With r2SCAN, we obtain for Ca migration by the vacancy mechanism in RuAl (Pm-3m) (on Al's site, paired with a vacancy of Al) a QTAIM (Bader) net atomic charge of Ca at the saddle point of 1.14 e, a local magnetic moment on Ca in the transition state of 0 μB, a V$_{rel}$ (saddle point) of 12.3 Å3, a shortest Ca–Ru separation in the transition-state geometry of 2.68 Å and a shortest Ca–Al separation in the transition-state geometry of 2.99 Å.
Calculations on the etch step (*O)SiF3 + HF(g) → *OH + SiF4(g) (HF breaking the last Si-O back bond; once the site has reacted with 2 HF) on amorphous SiO$_{2}$ surface bearing 1.4 free OH groups per square nanometer (Si site with initial Si-F bond lengths of 1.56, 1.57 and 1.58 Å and Si-O of 1.59 Å, cleavage of the 1.59 Å bond, 1.45 nm² surface cell) with r2SCAN+rVV10 (remark: one patch of a glass that a learned potential made; one site of one small amorphous model; the surface is metastable, as it has a lower form) yield a top of the slab's occupied states relative to vacuum at the end of the step, with any evolved gas removed of -7.47 eV, a lowest unoccupied orbital energy ε$_{LUMO}$ of the slab relative to E$_{vac}$ (post-step, any volatile product removed) of -1.81 eV and a change in outward dipole moment per cell after the reaction step and removal of any gaseous product, relative to the surface before the step of 0.40 e Å.
Calculations on a Zn atom (bonded to 4 O; 3.24 Å from the defect) at an O vacancy (charge 0; the missing O was bonded to 1 Ga and 2 Zn; nearest metals Ga at 1.5 Å, Zn at 1.7 Å, Zn at 2.2 Å, Zn at 3.1 Å and Zn at 3.2 Å) in amorphous phase of In-Ga-Zn-O with 1:1:4 cation stoichiometry with r2SCAN (remark: such values missed their lab check; a learned potential made the glass; the sign means little, as η is near 1) yield a ⁶⁷Zn quadrupolar coupling constant C_Q of 15.4 MHz and a quadrupolar asymmetry parameter η$_{Q}$ of 0.94.
Calculations on the reaction CH3CH2I* → C2H5* + I* on Ru(0001) precovered with 5.9 CH3 per nm² (1.02 nm² cell) with harmonic transition-state theory on optB88-vdW//rev-vdW-DF2 (remark: the same calculation in rev-vdW-DF2 missed its lab check on clean surfaces' barriers; any barrier to entering the layer is left out) yield a common logarithm of the reaction probability per surface collision from the gas phase at 300 °C, layer blocking not included of 0.0.
Calculations on an O atom (bonded to 2 Hf at 1.91 to 1.97 Å with an angle of 122°; 2.3 Å from the defect's centre; 1.2 Å into the amorphous HfO2 from the interface) at an O vacancy (charge +2; 3.1 Å into the amorphous HfO2 from the interface) in a stack of single-layer MoS$_{2}$ with an amorphous HfO$_{2}$ overlayer with HSE06 on HSE06+D3(BJ) geometries (remark: one small model of the interface) yield an IAO atomic charge of oxygen in the electronic ground state of -0.72 e.
Calculations on Co on Ta(110)-supported pseudomorphic bilayer W (one adatom) with PBEsol (remark: not checked against measurements; the added element's arrangement is assumed) yield a hopping barrier along the easiest diffusion direction of 0.584 eV.
Calculations on ZrCl$_{4}$ adsorbed on the clean TiC(100) surface (molecular adsorption, coverage 0.82 nm⁻²) with rev-vdW-DF2 yield a d$_{min}$(Zr_ads-C_surf) of 2.12 Å.
Calculations on the aqueous conversion of [Mn(C2H3O2)(OH)(H2O)4] (distorted octahedral, sextet, ligand bound by 1 carboxyl O) to [Mn(C2H3O2)(OH)(H2O)3] (trigonal bipyramidal, sextet, ligand bound by 1 carboxyl O) (balanced by liquid water; ligand, in any protonation state: acetate) with r2SCAN-D4/SMD//B3LYP-D4 with no outer waters (remark: not checked against measurements) yield a standard-state Gibbs free energy change (25 °C) of -7.7 kJ/mol.
With optB88-vdW//rev-vdW-DF2, we obtain for the reaction TaH(NH3)Cp2* → Ta(NH3)Cp2* + H* on N-terminated ε-TaN(10-11) (remark: this method puts whole depositions too far uphill; an adsorbate's ring lies on the surface, and has nearly left its metal) a reaction energy for separately adsorbed reactants and products of -0.76 eV.
With r2SCAN+rVV10, we obtain for the etch step (*Ge)2(*SiCl)GeCl + Cl(g) → (*Ge)(*SiCl)GeCl2 + *Ge• (Cl• breaking the Ge-Ge back bond) on (100) surface of Si$_{0.5}$Ge$_{0.5}$ in the 2×1 reconstruction with one Cl at each end of every dimer (at a site with one Ge that starts bonded to Cl at 2.16, Ge at 2.44, Ge at 2.45 and Si at 2.47 Å, whose 2.44 Å bond breaks, 1.22 nm² cell) (remark: one random arrangement of the alloy) an interatomic distance between the newly bonded Ge and Cl atoms in the product of 2.19 Å.
Calculations on the Ti-N pair (Ti$_\text{Si}$–N$_\text{C}$) in 4H-SiC (ground-state configuration in each charge state) with r2SCAN (remark: not checked against measurements) yield a defect relaxation volume in charge state +1 at E$_{F}$ = E$_{VBM}$ of 2.4 Å3, a relaxation volume in charge state +1 with the Fermi level at the conduction band minimum of 2.7 Å3, a dE_f/dε_∥ ((001) biaxial strain, tension positive, charge state +1, E$_{F}$ = E$_{VBM}$) of -148 meV/%, a minimum ∂E$_{form}$/∂ε over orientations, uniaxial tension along [100] with lateral relaxation, charge state +1, Fermi level at E$_{v}$ of -75 meV/% and a strain coefficient of the formation energy (tension positive) for uniaxial loading along [100] with free lateral relaxation, most positive over orientations, charge +1, Fermi level at E$_{V}$ of -27 meV/%.
Calculations on the gas-phase silylation Mo(CH2CHCH2)Cp(CO)2 + SiH2Cl2 → Mo(SiHCl2)Cp(CO)2 + CH3CHCH2 with PBE0-D3(BJ)//ωB97X-D3(BJ) (remark: not checked against measurements; part of the path wasn't followed, so the barrier may be higher) yield a ΔH‡(298 K) relative to separated reactants on the singlet surface of 79.6 kJ/mol.
Calculations on the Be-Fe pair (Be$_\text{i}$–Fe$_\text{Ga}$) in GaN (defect charge +1, Cs point symmetry) with RPBE at r2SCAN's lattice yield an average distance between the defect Be atom and 2 neighboring N atoms of 1.647 Å.
Calculations on the reaction N-H* + In(NMe2)3 → N-In(NMe2)2* + HNMe2 (first ligand exchange) on β-Si$_{3}$N$_{4}$(0001) terminated with 6.0 NH$_{2}$ and 6.0 NH groups per nm² (calculated in a cell of 1.50 square nanometers) with transition-state theory on HSE06-D3(BJ)//r2SCAN+rVV10 (remark: r2SCAN+rVV10 missed its lab check on barriers) yield a common logarithm of the rate coefficient in s⁻¹ for reaction from the adsorbed state at T = 100 °C of 7.1, a common logarithm of the rate coefficient in s⁻¹ for reaction from the adsorbed state at T = 200 °C of 8.3, a common logarithm of the rate coefficient in s⁻¹ for reaction from the adsorbed state at T = 300 °C of 9.1 and a common logarithm of the rate coefficient in s⁻¹ for reaction from the adsorbed state at T = 400 °C of 9.7.
With optB86b-vdW on r2SCAN geometries, we obtain for vacancy-mediated migration of Be in ZrB$_{2}$ (P6/mmm) (Zr sublattice, paired with V_Zr, rich limits at the elemental references or the onset of spontaneous vacancy formation, other compounds not considered) (remark: the same calculation in r2SCAN missed its lab check; may not be converged with the cell's size; an upper bound; diffusion in real samples may be far faster) an activation energy for diffusion including vacancy formation in the zirconium-rich limit of 9.66 eV and an activation energy for diffusion including vacancy formation in the boron-rich limit of 6.50 eV.
Calculations on aqueous-phase Sn–O bond scission by HF + H$_{3}$O⁺ in the SnO model cluster Sn(OH)-OSnOH (reactants plus 3 explicit H2O, preformed etchant complex conc. 1 M, incoming group attaches to the metal first) with r2SCAN-D4/SMD//B3LYP-D4 (remark: this method missed its lab check; includes the metal's uptake of water; the metal may hold too few waters; forms with a further bridge, which can be much lower, were left out) yield a ΔG$_{RC}$ relative to isolated reactants (T = 25 °C) of -132.0 kJ/mol, a ΔG‡(TS1) vs. separated reactants (Sn–F formation, 25 °C) of -115.8 kJ/mol, an intermediate free energy referenced to the free reactants (bond not yet broken, entering group other than water bonded to the metal, 25 °C) of -160.4 kJ/mol and a ΔG(separated reactants → product complex) at 25 °C of -142.4 kJ/mol.